{"formula": "the gas-phase dissociation Ti(C5Me5) → Ti + C5Me5", "xc": "B2GP-PLYP-D3(BJ)//ωB97X-D3(BJ)", "remark": "not checked against measurements; a ground state's spin is unsure", "bond dissociation energy at 0 K [eV]": 3.32}
{"formula": "vapor-phase ZrF4(OH2) splitting into neutral ZrF4 and H2O fragments", "xc": "ωB97M-V//ωB97X-D3(BJ)", "remark": "not checked against measurements", "bond dissociation energy at 0 K [eV]": 0.71}
{"formula": "gas-phase dissociation Ru(allyl)(CO) → Ru(CO) + allyl", "xc": "ωB97M-V//ωB97X-D3(BJ)", "remark": "not checked against measurements", "bond dissociation energy at 0 K [eV]": 2.85}
{"formula": "the gas-phase dissociation GeH3Br → GeH2Br + H", "xc": "r2SCAN-D4//ωB97X-D3(BJ)", "remark": "not checked against measurements", "bond dissociation energy at 0 K [eV]": 3.35}
{"formula": "splitting of a free SFBr molecule into neutral SF and Br fragments", "xc": "ωB97M-V//ωB97X-D3(BJ)", "remark": "not checked against measurements", "bond dissociation energy at 0 K [eV]": 2.26}
{"formula": "the gas-phase dissociation BMe(PH3) → BMe + PH3", "xc": "PBE0-D3(BJ)//ωB97X-D3(BJ)", "remark": "not checked against measurements; a ground state's spin is unsure", "bond dissociation energy at 0 K [eV]": 0.67}
{"formula": "vapor-phase (CF3)2CHOH splitting into neutral CF3CHCF3 and OH fragments", "case": "parent molecule: hexafluoroisopropanol", "xc": "CCSD(T)//ωB97X-D3(BJ)", "remark": "not checked against measurements", "bond dissociation energy at 0 K [eV]": 4.08}
{"formula": "the gas-phase dissociation GaCl2(NEt2) → GaCl2 + NEt2", "xc": "r2SCAN-D4//ωB97X-D3(BJ)", "remark": "not checked against measurements", "bond dissociation energy at 0 K [eV]": 2.87}
{"formula": "gas-phase dissociation Ru(dmpd)2 → Ru(dmpd) + dmpd", "case": "dmpd: 2,4-dimethylpentadienyl", "xc": "B2GP-PLYP-D3(BJ)//ωB97X-D3(BJ)", "remark": "not checked against measurements; spin-contaminated", "bond dissociation energy at 0 K [eV]": 5.30}
{"formula": "the gas-phase dissociation AsF3 → AsF2 + F", "xc": "B2GP-PLYP-D3(BJ)//ωB97X-D3(BJ)", "remark": "not checked against measurements", "bond dissociation energy at 0 K [eV]": 4.93}
{"formula": "splitting of a free MoClBr4 molecule into neutral MoClBr3 and Br fragments", "xc": "B2GP-PLYP-D3(BJ)//ωB97X-D3(BJ)", "remark": "not checked against measurements", "bond dissociation energy at 0 K [eV]": 1.53}
{"formula": "the gas-phase dissociation RhF4 → RhF3 + F", "xc": "CCSD(T)//ωB97X-D3(BJ)", "remark": "not checked against measurements", "bond dissociation energy at 0 K [eV]": 2.69}
{"formula": "the gas-phase dissociation AlBr → Al + Br", "xc": "ωB97M-V//ωB97X-D3(BJ)", "remark": "not checked against measurements", "bond dissociation energy at 0 K [eV]": 4.53}
{"formula": "gas-phase dissociation YCl2(OEt) → YCl(OEt) + Cl", "xc": "r2SCAN-D4//ωB97X-D3(BJ)", "remark": "not checked against measurements", "bond dissociation energy at 0 K [eV]": 5.28}
{"formula": "gas-phase dissociation CH2(SiMe3)2 → CH2SiMe3 + SiMe3", "case": "parent molecule: bis(trimethylsilyl)methane", "xc": "PBE0-D3(BJ)//ωB97X-D3(BJ)", "remark": "not checked against measurements", "bond dissociation energy at 0 K [eV]": 3.79}
{"formula": "splitting of a free AlH(SH) molecule into neutral Al(SH) and H fragments", "xc": "CCSD(T)//ωB97X-D3(BJ)", "remark": "not checked against measurements", "bond dissociation energy at 0 K [eV]": 1.75}
{"formula": "gas-phase dissociation BiMe → Bi + CH3", "xc": "CCSD(T)//ωB97X-D3(BJ)", "remark": "not checked against measurements", "bond dissociation energy at 0 K [eV]": 1.65}
{"formula": "gas-phase dissociation Ru(allyl)(CO) → Ru(allyl) + CO", "xc": "B2GP-PLYP-D3(BJ)//ωB97X-D3(BJ)", "remark": "not checked against measurements", "bond dissociation energy at 0 K [eV]": 2.31}
{"formula": "vapor-phase WF4(NH2) splitting into neutral WF4 and NH2 fragments", "xc": "r2SCAN-D4//ωB97X-D3(BJ)", "remark": "not checked against measurements", "bond dissociation energy at 0 K [eV]": 3.68}
{"formula": "vapor-phase Ru(O2CH)2 splitting into neutral Ru(O2CH) and O2CH fragments", "xc": "CCSD(T)//ωB97X-D3(BJ)", "remark": "not checked against measurements", "bond dissociation energy at 0 K [eV]": 4.72}
{"formula": "gas-phase dissociation InCl2(OtBu) → InCl2 + OtBu", "xc": "ωB97M-V//ωB97X-D3(BJ)", "remark": "not checked against measurements", "bond dissociation energy at 0 K [eV]": 3.04}
{"formula": "the gas-phase dissociation Mo(C2H4)(CO)3 → Mo(CO)3 + C2H4", "xc": "r2SCAN-D4//ωB97X-D3(BJ)", "remark": "not checked against measurements", "bond dissociation energy at 0 K [eV]": 1.34}
{"formula": "gas-phase dissociation SiMe2(OEt)2 → SiMe(OEt)2 + CH3", "xc": "r2SCAN-D4//ωB97X-D3(BJ)", "remark": "not checked against measurements", "bond dissociation energy at 0 K [eV]": 3.73}
{"formula": "gas-phase dissociation NiH(acac) → Ni(acac) + H", "case": "acac: acetylacetonato", "xc": "B2GP-PLYP-D3(BJ)//ωB97X-D3(BJ)", "remark": "not checked against measurements", "bond dissociation energy at 0 K [eV]": 1.79}
{"formula": "gas-phase dissociation Co(acac) → Co + acac", "case": "acac: acetylacetonato", "xc": "CCSD(T)//ωB97X-D3(BJ)", "remark": "not checked against measurements", "bond dissociation energy at 0 K [eV]": 4.09}
{"formula": "Ni + NH2 dissociation channel of the isolated Ni(NH2) molecule", "xc": "r2SCAN-D4//ωB97X-D3(BJ)", "remark": "not checked against measurements; the double hybrid and the other functionals disagree; an electronic state is unsure", "bond dissociation energy at 0 K [eV]": 2.80}
{"formula": "vapor-phase (SiH3)2O splitting into neutral SiH3 and SiH3O fragments", "xc": "CCSD(T)//ωB97X-D3(BJ)", "remark": "not checked against measurements", "bond dissociation energy at 0 K [eV]": 5.54}
{"formula": "the gas-phase dissociation CoI(CO) → Co(CO) + I", "xc": "ωB97M-V//ωB97X-D3(BJ)", "remark": "not checked against measurements; spin-contaminated", "bond dissociation energy at 0 K [eV]": 3.47}
{"formula": "the gas-phase dissociation AlMe2(OiPr) → AlMe(OiPr) + CH3", "xc": "CCSD(T)//ωB97X-D3(BJ)", "remark": "not checked against measurements", "bond dissociation energy at 0 K [eV]": 3.54}
{"formula": "gas-phase dissociation Ru(CO)3(NMe3) → Ru(CO)3 + NMe3", "xc": "PBE0-D3(BJ)//ωB97X-D3(BJ)", "remark": "not checked against measurements", "bond dissociation energy at 0 K [eV]": 1.57}
{"formula": "splitting of a free Zr(O)H2 molecule into neutral Zr(O)H and H fragments", "xc": "r2SCAN-D4//ωB97X-D3(BJ)", "remark": "not checked against measurements", "bond dissociation energy at 0 K [eV]": 2.85}
{"formula": "vapor-phase GaBr3(C2H4) splitting into neutral GaBr3 and C2H4 fragments", "xc": "r2SCAN-D4//ωB97X-D3(BJ)", "remark": "not checked against measurements", "bond dissociation energy at 0 K [eV]": 0.41}